Computed values

Y₃CoO₆ (space group R3̄) by r2SCAN+rVV10 => electron density-of-states effective mass 13.81 m₀, hole density-of-states effective mass 11.11 m₀, smallest vertical gap to the next band up among states near the conduction band edge 0.00 eV, smallest principal value of the conduction-band effective mass tensor 6.13 m₀, largest principal value of the conduction-band effective mass tensor 8.62 m₀, energy separation between the CBM and the opposite-spin conduction band edge 0.00 eV
Ru5Ir (space group P-62m), (0001) surface by the study of adsorption in BEEF-vdW (on RPBE's structures) => standard deviation of the hydrogen adsorption energy over the BEEF-vdW ensemble 0.10 eV, standard deviation of the sulfur adsorption energy over the BEEF-vdW ensemble 0.23 eV, Bayesian error estimate (BEEF-vdW) for the difference in hydrogen and sulfur adsorption energies 0.16 eV
Mg₂SnSiAs₄ (space group I4̄) by HSE06 with spin-orbit coupling where it matters, averaged at 300 K, over all directions => direction-averaged hole mass from HSE06 0.59 m₀
C₄P₂F₁₂ (102̄) surface (space group P2₁/c) by r2SCAN+rVV10 => surface energy σ 0.09 J/m^2
Cu₂HgGeTe₃S (space group Cm) by HSE06 hybrid DFT => calculated minimum direct band gap 0.50 eV
Bi₃Ga₅O₁₂ (space group Ia3̄d), Ni interstitial by r2SCAN, against HSE06's band edges => donor ionisation energy (EC − ED) 1.45 eV, deepest defect level measured from the nearest band edge 2.05 eV
BiNiO(AsO₄) (space group P1̄), (101̄) surface by r2SCAN+U => surface energy σ 0.70 J/m^2
Ca₂TaN₃ (space group C2/c) by r2SCAN meta-GGA => shear modulus G 45 GPa, tensile modulus 114 GPa
Ir₂OsTe₈ (space group P1̄) by r2SCAN+rVV10 => calculated density 9.87 g/cm^3, energy relative to competing phases 7 meV atom⁻¹, cohesive energy (E_coh) 4.22 eV atom⁻¹, density of states at the Fermi level 0.09 per eV per atom
Hf₃Zr₂Ge₃ (space group P6₃/mcm) by r2SCAN meta-GGA => enthalpy of formation -0.78 eV atom⁻¹
Ruddlesden–Popper Sr₃Ti₂O₇ (space group I4/mmm), ion: Cu, by: interstitial, directions: 1 by a search for hops corrected in HSE06 (with a learned potential, which alone relaxed some or all structures) => copper interstitial migration energy along the most favorable pathway (HSE06) 0.207 eV
Ni16Sn15AsO48 (space group R3) by r2SCAN+U => bulk modulus B 182 GPa
AgCdInPo3 (space group Cm) by r2SCAN+rVV10 => calculated density 7.19 g/cm^3, energy relative to competing phases 49 meV atom⁻¹, cohesive energy (E_coh) 2.59 eV atom⁻¹, density of states at the Fermi level 0.01 per eV per atom
Y8Sc7GaO24 (space group P-1), (02-3) surface by r2SCAN meta-GGA => surface energy σ 1.34 J/m^2
Th₅GeSe₄ (space group Immm) by r2SCAN meta-GGA => atomic volume 26.7 A^3/atom
Ga₂Se₃ (gallium(III) selenide) (space group P6₁) by HSE06 hybrid DFT => calculated energy band gap 1.94 eV [observed: Ga2Se3 (β, Cc): band gap 1.96 eV (300 K, indirect, electroabsorption)]
HoCoGe (space group Pnma) by r2SCAN, from the Fermi surface => ⟨ωp⟩ 2.12 eV
Fe₈N (space group Fm3̄m) by r2SCAN meta-GGA => net magnetic moment μ 2.38 μ_B/atom [observed: Fe8N (α″, I4/mmm): saturation moment per atom 2.49 μB (at unit-cell volume 205.8 A3)]
Cs₄Sc₄SbP₇S₂₈ (space group P1) by HSEsol => net magnetic moment μ 0.00 μ_B/atom
BaPt2S3 (space group P41212) by r2SCAN meta-GGA => shear modulus G 13 GPa, tensile modulus 37 GPa
CuSn2 (space group Fm-3m), (111) surface by r2SCAN meta-GGA => *OH adsorption energy ΔE from r2SCAN 0.13 eV, *OOH adsorption energy ΔE from r2SCAN 3.62 eV, E_ads(OH) − E_ads(OOH) (r2SCAN) -3.497 eV
HfZn4 (space group Imma), (011) surface by BEEF-vdW, on RPBE's structures => H adsorption energy (BEEF-vdW) -0.33 eV, N adsorption energy (BEEF-vdW) -1.54 eV, hydrogen adsorption energy minus nitrogen adsorption energy with the BEEF-vdW functional 1.20 eV
ilmenite-type MgSnO3 (space group R-3), face: (1 0 4) by a search for surface states (r2SCAN) => calculated Eg(surface) 2.63 eV
Sb₈Se₉S₃ (space group P1̄) by HSE06+D3 => atomic volume 25.1 A^3/atom